Formula, Symmetry, Case, Theory, Remark, Result, observed
SmFe4Co(11-21) slab, "P-6m2, #187", -, r²SCAN, -, E_vac − EF 3.76 eV, -
HfSe2S, "P2_1/m, #11", -, HSE06+D3, -, calculated minimum direct band gap 1.08 eV; calculated band gap with SOC 0.86 eV; ρ 7.25 g/cm^3; E_compound − E_competing phases -24 meV/atom, -
La5Ge6, "Cmmm, #65", -, r²SCAN, -, ρ 6.52 g/cm^3; E_compound − E_competing phases 33 meV/atom; E_coh 4.78 eV per atom; DOS at the Fermi level 0.59 per eV per atom, -
δ′-Ti2N(100) slab, "I4_1/amd, #141", -, r²SCAN, "on (100), next to Ti", dissociation barrier of adsorbed NH3 (r2SCAN) 0.51 eV; r2SCAN energy of NH3 fragments coadsorbed on neighboring sites -2.69 eV; transition-state energy ETS for dissociative adsorption of NH3 (r²SCAN) -0.435 eV, -
AgCdGaTe3, "Cm, #8", -, a search for surface states (r2SCAN+rVV10), "a narrow gap among heavy atoms, without spin-orbit coupling", calculated in-gap extent of unoccupied surface states below the bulk CBM 0.00 eV; calculated energy by which filled surface states extend into the bandgap 0.00 eV; calculated part of the energy gap Eg taken up by surface states 0.00 eV, -
LiCa4Ag3, "Pmm2, #25", -, GGA-PBEsol, -, ρ 3.83 g/cm^3; E_compound − E_competing phases 24 meV/atom; DOS at the Fermi level 0.63 per eV per atom, -
LaAsOS2, "P4/nmm, #129", -, HSE, -, calculated energy gap 0.81 eV, -
RhSn8Ge15O48(111) slab, "P1, #1", -, r²SCAN, -, γ_surf 0.99 J/m2, -
PuAl3, "Pm-3m, #221", -, r²SCAN, -, atomic volume 19.3 Å3/atom, -
NiAs-type NiPo, -, -, r²SCAN, -, atomic volume 20.2 Å3/atom, -
LiGaSnSe4, "I-4, #82", -, r2SCAN+rVV10, -, net spin moment 0.00 μ_B/atom, -
Ta2Se, "P4/nmm, #129", -, r2SCAN+D4, -, exfoliation energy per unit area 25.4 meV/Å²; exfoliation energy without dispersion correction 9.19 meV/Å², -
YbB4(221) slab, "P4/mbm, #127", -, r2SCAN+rVV10, -, E_vac − EF 3.77 eV, -
TiVO3, "R-3, #148", -, r2SCAN+U, -, formation energy -2.90 eV per atom, -
LuPtSi, Pnma, -, r²SCAN, -, net spin moment 0.00 μ_B/atom, -
CsSrI3, Cmcm, (130) surface, r²SCAN, -, γ_surf 0.15 J/m2, -
Ca3Ni8In4, P63mc, -, GGA-PBEsol, -, shear modulus G 38 GPa; Young's modulus of elasticity 100 GPa, -
beta-CoAl, -, -, r²SCAN, -, formation energy -0.54 eV per atom, formation enthalpy = -26.4 kcal/mol (CsCl type)
ThC2, I4/mmm, -, r2SCAN+rVV10, -, ρ 9.27 g/cm^3; E_compound − E_competing phases 33 meV/atom; E_coh 7.63 eV per atom; DOS at the Fermi level 0.43 per eV per atom, "ThC2 (monoclinic, C2/c): density = 8.96 g/cm³, cohesive energy = 7.35 eV per atom (atomization energy from thermochemical data at 298 K)"
LaBi7Zn16V8O48, "P1, #1", -, r²SCAN, -, bulk elastic modulus 85 GPa, -
Ag3Hg2In3Te8, "P-4, #81", Cl interstitial (Cl_i), "the study of a defect (r2SCAN+rVV10, against HSE06's band edges)", -, defect formation energy at mid-gap under the most favorable growth conditions 1.52 eV; midgap interstitial formation energy E_form relative to the elemental phase -0.04 eV, -
TlCuHfSe3, "Cmcm, #63", -, HSE, -, calculated energy gap 1.25 eV, -
Sr3CdO4, "Pm-3m, #221", -, HSE, -, calculated minimum direct band gap 2.17 eV; calculated band gap with SOC 1.89 eV, -
RbGdO2, "R-3m, #166", -, r²SCAN, -, shear modulus G 48 GPa; Young's modulus of elasticity 120 GPa, -
NiGeO3, "R-3, #148", "neutral vacancy on the Ge sublattice (V_Ge), Ge-rich", r²SCAN, -, defect formation energy 8.02 eV, -
TiTc2Sb, "Fm-3m, #225", -, r²SCAN, -, net spin moment 0.00 μ_B/atom, -
HfZrN2, "R-3m, #166", -, GGA-PBEsol, -, bulk elastic modulus 276 GPa, -
La3ScO6, "R-3, #148", -, DD-r2SCANH with spin-orbit coupling, -, calculated energy gap 6.59 eV, -
α-KHF2, "I4/mcm, #140", -, r2SCAN+rVV10, -, ρ 2.52 g/cm^3; E_compound − E_competing phases -48 meV/atom; E_coh 3.71 eV per atom, density = 2.37 g/cm³
chalcopyrite CdSiAs2(110) slab, -, -, the study of adsorption in HSE06+D4 (starting from r2SCAN+rVV10's structures), -, ΔE_O* (HSE06+D4) 0.13 eV; ΔE_S* (HSE06+D4) -0.38 eV; oxygen adsorption energy minus sulfur adsorption energy using HSE06 with the D4 dispersion correction 0.507 eV, -
CuC2H4SI, "P-1, #2", -, r2SCAN+rVV10, -, atomic volume 13.8 Å3/atom, -
Nb7Pt, "P4/mmm, #123", Cu as a dilute alloying solute, r²SCAN, -, dissolution energy of copper 0.26 eV; enthalpy of dissolution per Cu atom at saturation 0.29 eV; Cu-induced volume change per dopant atom -1.5 Å^3; change in heat of solution ΔH_sol on going from the elemental reference to saturation 0.03 eV, -